Computed values

O diffusion along the coincidence interface of Cu(111) with Ta-terminated WC-type TaN(0001), 4:3 coincidence cell, rotation angle 30°, TaN strained by -0.6% and -0.6%; RPBE (remark: the same calculation in r2SCAN missed its lab check; an idealized interface); migration barrier of the interstitial O (along [-101]): 1.27 eV; migration barrier of the interstitial O (along [1-21]): 1.27 eV